Relaxed structures from a DFT study of these cases, among others:
- the reaction Ga(C2H5)* + F* + C2H6(g) → Ga(C2H5)2* + HF(g) at a top Ga atom (originally bonded to 5 F) on GaF3(01-12) at its fivefold site
- the reaction Ga(C2H5)2* + F* → Ga vacancy + GaF(C2H5)2(g) at a top Ga atom (originally bonded to 5 F) on GaF3(01-12) at its fivefold site
- the reaction Ga* + 3 F* → Ga vacancy + GaF3(g) at a top Ga atom (originally bonded to 5 F) on GaF3(01-12) at its fivefold site
- the reaction Ga* + 3 F* + 2 C2H6(g) → Ga vacancy + GaF(C2H5)2(g) + 2 HF(g) at a top Ga atom (originally bonded to 5 F) on GaF3(01-12) at its fivefold site
- the vacancy left by removing a top Ga atom (originally bonded to 5 F) and 3 F on GaF3(01-12) at its fivefold site
- the etch reaction GaF3(s) + 2 C2H6(g) → GaF(C2H5)2(g) + 2 HF(g) of bulk GaF3 (R-3c)
- gaseous GaF(C2H5)2
- the reaction Ga(C2H5)* + F* + Zn(C2H5)2(g) → Ga(C2H5)2* + ZnF(C2H5)(g) at a top Ga atom (originally bonded to 5 F) on GaF3(01-12) at its fivefold site

They can include metastable forms and reference structures, such as a clean host or a free molecule. Learned potentials proposed many of the starting structures, and made any amorphous part.

A slab (C4F142Ga48H10), relaxed in r2SCAN+rVV10 with the first 56 atoms held:
204
Lattice="14.2072 0 0 0.9766 14.1736 0 0 0 30" pbc="T T F"
F 6.819 0.623 6
F 13.922 0.623 6
F 3.511 4.167 6.001
F 10.614 4.166 6
F 7.306 7.71 6
F 14.411 7.71 6
F 3.999 11.253 6
F 11.103 11.253 6
F 2.131 0.551 7.268
F 9.235 0.551 7.268
F 4.355 1.89 7.332
F 11.459 1.89 7.331
F 5.927 4.095 7.269
F 13.031 4.095 7.268
F 1.047 5.433 7.332
F 8.151 5.433 7.331
F 2.62 7.638 7.269
F 9.723 7.638 7.268
F 4.843 8.977 7.332
F 11.947 8.977 7.331
F 6.415 11.182 7.269
F 13.519 11.181 7.269
F 1.536 12.52 7.332
F 8.639 12.52 7.331
Ga 0.254 0.226 7.605
Ga 7.357 0.226 7.605
Ga 4.05 3.77 7.606
Ga 11.153 3.77 7.605
Ga 0.742 7.313 7.606
Ga 7.846 7.313 7.605
Ga 4.538 10.857 7.606
Ga 11.642 10.857 7.605
Ga 3.792 0.278 8.02
Ga 10.896 0.278 8.02
Ga 0.484 3.821 8.02
Ga 7.588 3.821 8.02
Ga 4.28 7.365 8.02
Ga 11.384 7.365 8.02
Ga 0.973 10.908 8.02
Ga 8.076 10.908 8.02
F 7.137 2.047 8.249
F 14.241 2.047 8.249
F 2.252 3.317 8.225
F 9.355 3.317 8.225
F 3.829 5.591 8.25
F 10.933 5.591 8.249
F 6.048 6.86 8.226
F 13.151 6.86 8.225
F 7.626 9.134 8.249
F 14.729 9.134 8.25
F 2.74 10.403 8.226
F 9.844 10.403 8.225
F 4.318 12.678 8.249
F 11.421 12.678 8.249
F 6.536 13.947 8.225
F 13.639 13.947 8.225
F 11.68 3.438 9.459
F 4.587 3.454 9.467
F 1.225 7.026 9.526
F 8.355 6.986 9.479
F 5.065 10.534 9.465
F 12.158 10.52 9.457
F 1.735 14.119 9.489
F 8.859 14.074 9.462
F 3.441 0.892 9.709
F 10.521 0.899 9.701
F 7.22 4.427 9.713
F 14.299 4.408 9.703
F 3.953 7.963 9.723
F 10.937 7.98 9.683
F 7.713 11.512 9.711
F 14.803 11.482 9.705
F 11.9 5.784 10.846
F 13.32 7.978 10.767
F 1.528 9.335 10.844
F 10.061 11.52 10.848
F 12.379 12.882 10.835
F 5.78 0.888 10.857
F 12.876 0.93 10.916
F 1.013 2.237 10.925
F 8.122 2.244 10.874
F 2.474 4.41 10.858
F 9.571 4.437 10.856
F 4.839 5.79 10.921
F 8.618 9.322 10.873
F 2.961 11.536 10.919
F 5.33 12.874 10.857
F 6.267 7.962 10.955
Ga 7.575 0.464 11.21
Ga 4.277 4.014 11.215
Ga 11.378 4.006 11.202
Ga 8.081 7.55 11.231
Ga 4.77 11.102 11.21
Ga 11.866 11.102 11.199
Ga 0.465 0.454 11.29
Ga 0.925 7.589 11.351
Ga 11.633 7.581 11.399
Ga 4.038 0.467 11.477
Ga 11.127 0.479 11.456
Ga 0.717 4.015 11.453
Ga 7.834 4.016 11.475
Ga 4.491 7.568 11.519
Ga 1.203 11.061 11.482
Ga 8.329 11.1 11.474
F 15.023 12.906 11.716
F 2.243 0.039 11.801
F 9.315 0.054 11.813
F 3.759 2.3 11.849
F 10.817 2.31 11.829
F 6.03 3.6 11.839
F 13.114 3.59 11.843
F 2.727 7.116 11.85
F 11.311 9.391 11.834
F 6.533 10.661 11.814
F 13.579 10.687 11.832
F 8.032 12.925 11.849
F 0.416 5.787 11.853
F 7.562 5.843 11.868
F 9.84 7.159 11.854
F 4.245 9.408 11.865
F 7.198 1.106 12.981
F 3.916 4.638 12.997
F 11.018 4.662 12.973
F 14.703 8.108 12.993
F 7.796 8.201 13.028
F 4.512 11.745 12.984
F 11.502 11.756 12.977
F 0.205 1.059 13.098
F 4.585 0.128 13.241
F 11.627 0.09 13.201
F 1.317 3.684 13.237
F 8.394 3.675 13.237
F 12.162 7.18 13.179
F 1.633 10.623 13.237
F 8.94 10.752 13.22
F 4.973 7.314 13.333
F 2.027 12.958 13.815
F 6.886 11.69 14.331
F 9.572 1.078 14.377
F 4.942 2.41 14.443
F 11.918 2.409 14.392
F 12.423 9.554 14.399
F 13.427 4.383 14.526
F 6.317 4.579 14.45
F 8.734 5.994 14.45
F 9.205 13.086 14.492
F 2.503 0.86 14.554
Ga 11.594 4.201 14.637
F 13.888 11.747 14.624
Ga 7.796 0.713 14.659
Ga 4.523 4.194 14.659
Ga 8.305 7.763 14.718
Ga 5.113 11.353 14.666
Ga 12.089 11.36 14.652
Ga 0.724 0.361 14.807
F 5.479 9.555 14.793
Ga 12.006 7.744 14.924
F 10.164 8.089 14.854
Ga 11.337 0.679 15.041
Ga 1.582 11.521 14.961
Ga 4.33 0.669 15.111
Ga 1.004 3.861 15.067
Ga 8.114 4.225 15.08
Ga 8.629 11.314 15.06
Ga 4.794 7.723 15.223
F 3.095 8.39 15.185
F 3.39 11.039 15.18
F 13.135 0.215 15.272
F 2.886 3.629 15.313
F 6.193 0.239 15.392
F 7.653 2.386 15.443
F 9.969 3.813 15.395
F 4.3 5.841 15.442
F 11.552 5.9 15.363
F 6.666 7.271 15.376
F 8.153 9.453 15.422
F 10.468 10.857 15.402
F 11.83 13.016 15.423
F 4.982 12.986 15.51
F 0.568 2.146 15.567
F 1.841 13.122 16.117
F 1.204 10.266 16.173
F 0.953 5.098 16.269
F 12.846 7.939 16.411
F 10.976 1.264 16.647
F 4.04 1.304 16.709
F 7.785 4.839 16.678
F 8.201 11.821 16.672
H 1.04 7.283 17.017
F 4.73 7.958 17.014
Ga 2.803 9.034 17.209
H 4.778 10.641 17.312
H 3.297 11.482 17.778
C 1.598 7.674 17.866
C 3.847 10.545 17.886
H 3.007 6.017 18.002
H 0.87 8.191 18.5
C 2.296 6.551 18.634
H 1.569 5.82 18.993
C 4.197 10.275 19.353
H 2.847 6.926 19.499
H 4.781 9.359 19.461
H 4.786 11.092 19.777
H 3.299 10.17 19.966

A slab (C4F142Ga48H10), relaxed in r2SCAN+rVV10 with the first 56 atoms held:
204
Lattice="14.2072 0 0 0.9766 14.1736 0 0 0 30" pbc="T T F"
F 6.819 0.623 6
F 13.922 0.623 6
F 3.511 4.167 6.001
F 10.614 4.166 6
F 7.306 7.71 6
F 14.411 7.71 6
F 3.999 11.253 6
F 11.103 11.253 6
F 2.131 0.551 7.268
F 9.235 0.551 7.268
F 4.355 1.89 7.332
F 11.459 1.89 7.331
F 5.927 4.095 7.269
F 13.031 4.095 7.268
F 1.047 5.433 7.332
F 8.151 5.433 7.331
F 2.62 7.638 7.269
F 9.723 7.638 7.268
F 4.843 8.977 7.332
F 11.947 8.977 7.331
F 6.415 11.182 7.269
F 13.519 11.181 7.269
F 1.536 12.52 7.332
F 8.639 12.52 7.331
Ga 0.254 0.226 7.605
Ga 7.357 0.226 7.605
Ga 4.05 3.77 7.606
Ga 11.153 3.77 7.605
Ga 0.742 7.313 7.606
Ga 7.846 7.313 7.605
Ga 4.538 10.857 7.606
Ga 11.642 10.857 7.605
Ga 3.792 0.278 8.02
Ga 10.896 0.278 8.02
Ga 0.484 3.821 8.02
Ga 7.588 3.821 8.02
Ga 4.28 7.365 8.02
Ga 11.384 7.365 8.02
Ga 0.973 10.908 8.02
Ga 8.076 10.908 8.02
F 7.137 2.047 8.249
F 14.241 2.047 8.249
F 2.252 3.317 8.225
F 9.355 3.317 8.225
F 3.829 5.591 8.25
F 10.933 5.591 8.249
F 6.048 6.86 8.226
F 13.151 6.86 8.225
F 7.626 9.134 8.249
F 14.729 9.134 8.25
F 2.74 10.403 8.226
F 9.844 10.403 8.225
F 4.318 12.678 8.249
F 11.421 12.678 8.249
F 6.536 13.947 8.225
F 13.639 13.947 8.225
F 11.678 3.437 9.459
F 4.587 3.45 9.464
F 1.223 7.026 9.525
F 8.358 6.985 9.476
F 5.059 10.542 9.475
F 12.16 10.521 9.458
F 1.734 14.117 9.488
F 8.86 14.074 9.462
F 3.438 0.893 9.707
F 10.521 0.899 9.702
F 7.219 4.427 9.713
F 14.296 4.408 9.702
F 3.946 7.97 9.717
F 10.938 7.982 9.684
F 7.719 11.512 9.712
F 14.809 11.483 9.707
F 11.899 5.784 10.846
F 13.32 7.978 10.769
F 1.528 9.335 10.847
F 12.381 12.882 10.837
F 5.781 0.89 10.852
F 12.875 0.928 10.915
F 1.009 2.237 10.924
F 8.121 2.246 10.876
F 2.471 4.41 10.854
F 9.569 4.437 10.855
F 4.836 5.787 10.901
F 6.269 7.961 10.944
F 8.625 9.323 10.873
F 2.966 11.537 10.941
F 10.065 11.522 10.853
F 5.329 12.874 10.866
Ga 7.574 0.464 11.21
Ga 4.275 4.015 11.21
Ga 11.376 4.006 11.201
Ga 8.081 7.552 11.227
Ga 4.776 11.1 11.233
Ga 11.869 11.101 11.2
Ga 0.464 0.452 11.288
Ga 0.925 7.588 11.352
Ga 11.632 7.581 11.399
Ga 4.037 0.47 11.472
Ga 11.126 0.479 11.457
Ga 0.714 4.014 11.451
Ga 7.832 4.018 11.474
Ga 4.49 7.564 11.502
Ga 1.207 11.061 11.485
Ga 8.334 11.1 11.477
F 15.023 12.905 11.722
F 2.241 0.043 11.8
F 9.315 0.055 11.814
F 3.756 2.304 11.844
F 10.815 2.31 11.83
F 6.028 3.605 11.839
F 13.112 3.589 11.843
F 2.726 7.111 11.841
F 11.313 9.391 11.836
F 6.544 10.656 11.818
F 13.583 10.686 11.834
F 0.413 5.786 11.854
F 7.562 5.845 11.866
F 9.84 7.158 11.854
F 4.245 9.398 11.864
F 8.034 12.926 11.852
F 7.2 1.107 12.982
F 3.91 4.644 12.992
F 11.013 4.663 12.972
F 14.704 8.104 12.996
F 7.795 8.205 13.023
F 4.543 11.734 13.011
F 11.508 11.754 12.98
F 0.198 1.057 13.096
F 11.624 0.091 13.203
F 4.592 0.153 13.231
F 1.316 3.683 13.235
F 8.39 3.679 13.238
F 12.16 7.18 13.181
F 1.634 10.622 13.243
F 8.941 10.756 13.229
F 4.972 7.254 13.302
F 2.045 12.958 13.818
F 9.57 1.078 14.388
F 4.938 2.431 14.447
F 11.912 2.409 14.395
F 6.315 4.594 14.448
F 12.434 9.551 14.401
F 6.899 11.697 14.372
F 2.494 0.903 14.531
F 13.42 4.382 14.519
F 8.733 5.998 14.453
F 9.206 13.089 14.508
Ga 11.588 4.202 14.635
F 5.467 9.507 14.595
F 13.899 11.748 14.628
Ga 7.792 0.716 14.662
Ga 4.52 4.217 14.656
Ga 8.302 7.768 14.713
Ga 5.131 11.335 14.714
Ga 12.101 11.357 14.652
Ga 0.73 0.367 14.801
F 10.161 8.096 14.849
Ga 12.003 7.743 14.925
Ga 11.339 0.677 15.044
Ga 1.595 11.521 14.96
Ga 4.32 0.689 15.094
Ga 0.999 3.869 15.062
Ga 8.109 4.23 15.079
Ga 8.643 11.315 15.074
Ga 4.791 7.74 15.164
F 3.088 8.393 15.168
F 3.398 11.011 15.188
F 13.14 0.216 15.27
F 2.884 3.655 15.32
F 6.184 0.247 15.391
F 7.647 2.392 15.443
F 9.964 3.816 15.396
F 4.307 5.865 15.449
F 11.546 5.901 15.363
F 6.66 7.275 15.365
F 8.142 9.454 15.43
F 10.481 10.85 15.402
F 11.837 13.012 15.424
F 4.932 13.023 15.457
F 0.564 2.157 15.571
F 1.854 13.132 16.116
F 0.941 5.123 16.248
F 1.219 10.281 16.19
F 12.834 7.938 16.418
H 5.544 10.715 16.62
F 4.031 1.303 16.703
F 10.984 1.258 16.653
F 7.78 4.841 16.678
F 8.245 11.81 16.7
H 1.093 7.313 16.988
F 4.753 8.066 16.958
Ga 2.856 9.058 17.221
H 3.177 11.541 17.648
C 5.238 10.865 17.68
C 1.656 7.677 17.845
H 3.055 6.007 17.914
C 3.751 10.66 17.937
H 5.589 11.859 17.956
H 5.854 10.12 18.183
H 0.933 8.172 18.501
C 2.36 6.53 18.571
H 1.633 5.795 18.924
H 3.616 10.563 19.021
H 2.928 6.876 19.438

A slab (C4F142Ga48H10), relaxed in r2SCAN+rVV10 with the first 56 atoms held:
204
Lattice="14.2072 0 0 0.9766 14.1736 0 0 0 30" pbc="T T F"
F 6.819 0.623 6
F 13.922 0.623 6
F 3.511 4.167 6.001
F 10.614 4.166 6
F 7.306 7.71 6
F 14.411 7.71 6
F 3.999 11.253 6
F 11.103 11.253 6
F 2.131 0.551 7.268
F 9.235 0.551 7.268
F 4.355 1.89 7.332
F 11.459 1.89 7.331
F 5.927 4.095 7.269
F 13.031 4.095 7.268
F 1.047 5.433 7.332
F 8.151 5.433 7.331
F 2.62 7.638 7.269
F 9.723 7.638 7.268
F 4.843 8.977 7.332
F 11.947 8.977 7.331
F 6.415 11.182 7.269
F 13.519 11.181 7.269
F 1.536 12.52 7.332
F 8.639 12.52 7.331
Ga 0.254 0.226 7.605
Ga 7.357 0.226 7.605
Ga 4.05 3.77 7.606
Ga 11.153 3.77 7.605
Ga 0.742 7.313 7.606
Ga 7.846 7.313 7.605
Ga 4.538 10.857 7.606
Ga 11.642 10.857 7.605
Ga 3.792 0.278 8.02
Ga 10.896 0.278 8.02
Ga 0.484 3.821 8.02
Ga 7.588 3.821 8.02
Ga 4.28 7.365 8.02
Ga 11.384 7.365 8.02
Ga 0.973 10.908 8.02
Ga 8.076 10.908 8.02
F 7.137 2.047 8.249
F 14.241 2.047 8.249
F 2.252 3.317 8.225
F 9.355 3.317 8.225
F 3.829 5.591 8.25
F 10.933 5.591 8.249
F 6.048 6.86 8.226
F 13.151 6.86 8.225
F 7.626 9.134 8.249
F 14.729 9.134 8.25
F 2.74 10.403 8.226
F 9.844 10.403 8.225
F 4.318 12.678 8.249
F 11.421 12.678 8.249
F 6.536 13.947 8.225
F 13.639 13.947 8.225
F 4.562 3.44 9.468
F 11.686 3.417 9.45
F 1.22 7.038 9.533
F 8.333 7.014 9.488
F 5.077 10.538 9.46
F 12.182 10.536 9.458
F 1.759 14.081 9.474
F 8.857 14.069 9.461
F 3.413 0.876 9.714
F 10.526 0.876 9.711
F 7.192 4.412 9.703
F 14.316 4.398 9.716
F 3.939 7.983 9.707
F 11.031 7.956 9.714
F 7.704 11.5 9.715
F 14.763 11.586 9.668
F 9.559 4.389 10.824
F 1.517 9.361 10.778
F 2.968 11.548 10.802
F 5.766 0.888 10.855
F 12.887 0.86 10.886
F 1.011 2.237 10.949
F 8.11 2.227 10.858
F 2.46 4.41 10.874
F 4.83 5.781 10.876
F 11.932 5.756 10.856
F 6.267 7.99 10.912
F 13.347 7.978 10.88
F 8.608 9.326 10.925
F 10.063 11.524 10.85
F 5.306 12.88 10.89
F 12.408 12.869 10.852
Ga 0.482 0.454 11.226
Ga 7.573 0.461 11.209
Ga 4.265 4.019 11.217
Ga 11.371 4 11.185
Ga 4.759 11.099 11.204
Ga 11.862 11.084 11.206
Ga 8.07 7.542 11.285
Ga 0.947 7.602 11.373
Ga 1.207 11.089 11.353
Ga 4.032 0.483 11.479
Ga 11.128 0.455 11.473
Ga 0.706 4.04 11.492
Ga 7.814 4.006 11.457
Ga 11.642 7.538 11.507
Ga 4.52 7.563 11.476
Ga 8.32 11.101 11.479
F 2.228 0.046 11.841
F 9.32 0.048 11.831
F 10.851 2.277 11.834
F 6.001 3.577 11.824
F 13.112 3.571 11.837
F 7.508 5.813 11.828
F 2.754 7.119 11.824
F 9.829 7.062 11.757
F 4.221 9.407 11.843
F 11.339 9.395 11.823
F 6.499 10.706 11.846
F 13.629 10.735 11.844
F 8.014 12.936 11.829
F 3.734 2.303 11.856
F 0.42 5.826 11.878
F 0.965 12.901 11.865
F 10.961 4.59 12.948
F 0.096 1.003 13.04
F 7.183 1.091 12.982
F 3.887 4.661 13.001
F 0.685 8.242 13.028
F 4.355 11.757 12.99
F 11.527 11.809 12.965
F 7.745 8.1 13.071
F 1.858 10.739 13.091
F 11.674 0.097 13.239
F 8.33 3.615 13.203
F 5.087 7.221 13.241
F 8.9 10.838 13.225
F 4.557 0.145 13.254
F 1.25 3.721 13.278
F 12.135 7.117 13.251
F 10.12 8.338 13.997
F 8.701 5.928 14.342
F 9.575 1.025 14.429
F 6.258 4.559 14.446
F 5.394 9.576 14.425
F 12.449 9.62 14.394
F 6.794 11.754 14.394
F 2.436 0.891 14.454
F 12.009 2.365 14.45
F 4.772 2.459 14.535
F 13.326 4.543 14.466
F 9.155 13.107 14.512
Ga 11.525 4.133 14.616
F 3.076 8.085 14.634
Ga 12.057 11.327 14.635
Ga 5.025 11.355 14.638
Ga 0.644 0.676 14.738
Ga 7.76 0.721 14.673
Ga 4.458 4.279 14.688
F 1.343 6.114 14.739
F 13.978 11.658 14.748
Ga 8.464 7.765 14.81
Ga 1.553 11.125 14.83
F 1.977 12.966 14.892
Ga 8.096 4.244 15.035
Ga 4.269 0.671 15.107
Ga 11.348 0.66 15.073
Ga 0.912 4.252 15.097
Ga 11.478 7.664 15.087
Ga 4.951 7.786 15.068
Ga 8.57 11.327 15.083
F 9.892 3.604 15.295
F 8.056 9.535 15.331
F 13.219 0.234 15.44
F 6.113 0.267 15.393
F 7.583 2.38 15.423
F 2.792 3.906 15.41
F 11.247 5.728 15.412
F 6.737 7.299 15.378
F 3.343 10.891 15.382
F 10.424 10.893 15.412
F 11.932 12.976 15.431
F 0.548 2.356 15.456
F 4.357 5.949 15.491
F 4.819 12.977 15.47
H 13.753 8.069 15.686
F 1.144 9.597 15.691
Ga 1.783 7.558 15.862
F 9.697 7.598 16.192
C 12.93 7.812 16.365
F 3.819 1.187 16.711
F 11.011 1.192 16.698
F 7.765 4.789 16.656
F 4.656 8.411 16.688
F 8.197 11.899 16.691
F 0.483 4.657 16.75
H 13.09 6.815 16.778
H 12.525 9.852 17.044
C 12.745 8.861 17.451
C 2.025 7.591 17.799
H 3.099 7.42 17.881
H 1.866 8.649 18.021
H 11.915 8.596 18.106
H 13.638 8.959 18.072
H 1.489 5.636 18.571
H 14.365 6.775 18.603
C 1.235 6.681 18.721
H 1.48 6.951 19.752

A slab (C4F142Ga48H10), relaxed in r2SCAN+rVV10 with the first 56 atoms held:
204
Lattice="14.2072 0 0 0.9766 14.1736 0 0 0 30" pbc="T T F"
F 6.819 0.623 6
F 13.922 0.623 6
F 3.511 4.167 6.001
F 10.614 4.166 6
F 7.306 7.71 6
F 14.411 7.71 6
F 3.999 11.253 6
F 11.103 11.253 6
F 2.131 0.551 7.268
F 9.235 0.551 7.268
F 4.355 1.89 7.332
F 11.459 1.89 7.331
F 5.927 4.095 7.269
F 13.031 4.095 7.268
F 1.047 5.433 7.332
F 8.151 5.433 7.331
F 2.62 7.638 7.269
F 9.723 7.638 7.268
F 4.843 8.977 7.332
F 11.947 8.977 7.331
F 6.415 11.182 7.269
F 13.519 11.181 7.269
F 1.536 12.52 7.332
F 8.639 12.52 7.331
Ga 0.254 0.226 7.605
Ga 7.357 0.226 7.605
Ga 4.05 3.77 7.606
Ga 11.153 3.77 7.605
Ga 0.742 7.313 7.606
Ga 7.846 7.313 7.605
Ga 4.538 10.857 7.606
Ga 11.642 10.857 7.605
Ga 3.792 0.278 8.02
Ga 10.896 0.278 8.02
Ga 0.484 3.821 8.02
Ga 7.588 3.821 8.02
Ga 4.28 7.365 8.02
Ga 11.384 7.365 8.02
Ga 0.973 10.908 8.02
Ga 8.076 10.908 8.02
F 7.137 2.047 8.249
F 14.241 2.047 8.249
F 2.252 3.317 8.225
F 9.355 3.317 8.225
F 3.829 5.591 8.25
F 10.933 5.591 8.249
F 6.048 6.86 8.226
F 13.151 6.86 8.225
F 7.626 9.134 8.249
F 14.729 9.134 8.25
F 2.74 10.403 8.226
F 9.844 10.403 8.225
F 4.318 12.678 8.249
F 11.421 12.678 8.249
F 6.536 13.947 8.225
F 13.639 13.947 8.225
F 4.579 3.433 9.459
F 11.692 3.434 9.461
F 1.221 7.034 9.524
F 8.32 7.015 9.5
F 5.065 10.527 9.463
F 12.169 10.54 9.454
F 1.764 14.082 9.469
F 8.86 14.066 9.46
F 3.42 0.872 9.715
F 10.531 0.882 9.711
F 7.224 4.414 9.709
F 14.325 4.396 9.719
F 3.919 8 9.693
F 10.999 7.95 9.71
F 7.69 11.493 9.713
F 14.789 11.57 9.683
F 13.327 7.975 10.839
F 1.532 9.364 10.781
F 2.958 11.534 10.845
F 10.041 11.521 10.832
F 5.775 0.878 10.857
F 12.893 0.869 10.879
F 1.026 2.236 10.932
F 8.135 2.223 10.85
F 2.482 4.401 10.869
F 9.589 4.409 10.852
F 4.834 5.776 10.876
F 11.939 5.773 10.88
F 6.248 7.967 10.938
F 5.302 12.863 10.878
F 12.404 12.878 10.863
F 8.586 9.31 10.956
Ga 0.486 0.452 11.222
Ga 7.582 0.459 11.209
Ga 4.286 3.998 11.206
Ga 11.399 4.008 11.208
Ga 4.749 11.087 11.206
Ga 11.846 11.097 11.201
Ga 8.06 7.528 11.301
Ga 0.927 7.605 11.351
Ga 4.485 7.557 11.439
Ga 1.194 11.074 11.406
Ga 4.039 0.461 11.477
Ga 11.136 0.469 11.476
Ga 0.731 4.035 11.492
Ga 7.849 3.993 11.466
Ga 11.633 7.56 11.495
Ga 8.306 11.103 11.475
F 2.231 0.042 11.841
F 9.328 0.05 11.832
F 10.861 2.293 11.839
F 6.032 3.555 11.8
F 7.513 5.798 11.843
F 2.74 7.103 11.81
F 9.822 7.068 11.781
F 11.316 9.403 11.806
F 6.49 10.689 11.838
F 13.601 10.704 11.804
F 8.01 12.937 11.828
F 3.756 2.283 11.855
F 13.138 3.576 11.857
F 0.426 5.819 11.873
F 4.223 9.387 11.86
F 0.959 12.908 11.863
F 0.114 1.056 13.023
F 7.206 1.104 12.979
F 3.934 4.618 12.987
F 11.059 4.625 12.987
F 0.658 8.253 12.979
F 4.361 11.71 12.995
F 11.467 11.777 12.96
F 7.663 8.063 13.107
F 4.568 0.068 13.237
F 11.689 0.133 13.239
F 8.444 3.613 13.197
F 1.788 10.743 13.176
F 8.859 10.831 13.224
F 1.269 3.713 13.278
F 4.951 7.234 13.265
F 12.142 7.23 13.271
F 10.066 8.423 13.948
F 6.357 4.48 14.317
F 13.878 11.77 14.315
F 2.487 0.953 14.44
F 9.604 1.037 14.431
F 4.952 2.337 14.428
F 8.673 5.969 14.359
F 6.732 11.675 14.402
F 12.028 2.439 14.461
F 12.392 9.588 14.471
F 9.165 13.1 14.47
Ga 4.573 4.126 14.624
Ga 12.062 11.353 14.633
Ga 0.685 0.737 14.713
Ga 7.792 0.717 14.666
Ga 11.632 4.231 14.671
F 13.461 4.571 14.699
F 5.341 9.489 14.658
Ga 4.956 11.307 14.668
Ga 8.455 7.798 14.814
F 2.016 13.064 14.792
Ga 1.431 11.286 14.897
Ga 8.153 4.237 15.026
Ga 11.465 7.825 15.03
Ga 4.31 0.621 15.084
Ga 11.386 0.694 15.074
Ga 1.095 4.224 15.136
F 1.797 5.921 15.086
Ga 4.965 7.627 15.066
Ga 8.553 11.346 15.072
F 2.949 3.626 15.336
F 11.397 5.904 15.347
F 8.041 9.548 15.349
F 3.268 10.864 15.318
F 6.16 0.219 15.382
F 13.253 0.285 15.418
F 7.66 2.376 15.433
F 9.98 3.757 15.362
F 4.557 5.784 15.43
F 10.41 10.93 15.393
F 11.954 13.006 15.444
F 0.593 2.385 15.5
F 6.71 7.366 15.542
F 4.799 12.958 15.477
F 9.72 7.639 16.143
F 3.644 8.061 16.12
F 0.811 10.663 16.379
F 12.418 8.045 16.455
F 7.695 4.794 16.614
F 3.922 1.215 16.677
F 11.043 1.252 16.688
H 0.62 8.24 16.699
F 8.152 11.928 16.669
F 0.843 4.563 16.92
Ga 2.054 6.253 17.199
H 3.737 4.358 17.533
C 0.891 7.729 17.621
H 14.169 7.313 18.016
C 3.512 5.285 18.063
H 4.419 5.894 18.064
H 2.449 9.136 18.219
C 1.534 8.696 18.618
H 0.853 9.519 18.843
H 2.18 4.333 19.509
C 3.071 4.963 19.496
H 1.783 8.208 19.563
H 3.856 4.427 20.034
H 2.847 5.867 20.067
